Si–F bond-breaking reaction in the aqueous acid hydrolysis of Si(OH)3-F by H3O⁺, microsolvated with 1 extra H2O, 1 mol·L⁻¹ etchant, associative (via adduct)
functional: ωB97M-V/SMD//B3LYP-D4
remark: this method missed its lab check; with so few waters the barrier may be far off
gas-phase ΔEel part of the activation Gibbs energy at 25 °C: -25.6 kJ mol⁻¹
implicit solvation contribution to the free energy barrier at 25 °C: 83.4 kJ mol⁻¹
zero-point correction to the Gibbs free energy barrier at 25 °C: 9.4 kJ mol⁻¹
finite-temperature enthalpy correction to the Gibbs free energy barrier (without ZPVE) at 25 °C: -0.8 kJ mol⁻¹
-TΔS term in the Gibbs free energy barrier at 25 °C: 44.4 kJ mol⁻¹

amorphous ternary oxide containing indium and zinc in a mole ratio of 1 to 2, O atom (neighbours Zn at 1.92 Å (which has 4 O), Zn at 1.93 Å (4 O), In at 2.08 Å (6 O)), defect-free quenched configuration #4, spectral broadening 1 eV, measured ZnO peak used as the energy calibration standard
functional: r²SCAN with a full core hole
remark: not checked against measurements; a learned potential made the glass
peak absorption cross section at the oxygen K edge (1st peak out of 3): 0.91 Mb
O K-edge XANES peak height (absolute cross section, 2nd of 3 peaks): 0.76 Mb
O K-edge absorption cross section at the 3rd of 3 peaks: 0.56 Mb